DFT results

Formula; Space group; System; Theory; Result
Ba₂CuO₃; Immm; -1.6% biaxial strain in the (001) plane; r2SCAN; computed bandgap 0.00 eV
Mg₄Ta₂Ni₃Pd₃; P4/mmm; -; PBEsol; formation enthalpy -0.34 eV atom⁻¹
Pt₂CoNiAl₆; Pm; -; PBEsol; density of electronic states g(E) within roughly 0.2 eV on either side of the Fermi level 0.315 states/eV per atom
Sn₂GeS₆; R3̄; -; HSE06; computed bandgap 2.11 eV